{"compound": "Ta3MoRu10Co2", "space_group": "I4/mmm, no. 139", "method": "BEEF-vdW", "remark": "doubtful: it includes the strain energy of another functional's geometry", "Ta2Ru5Co–Mo2Ru5Co mixing energy (P4/mmm endmembers as reference) [meV per atom]": -2.749}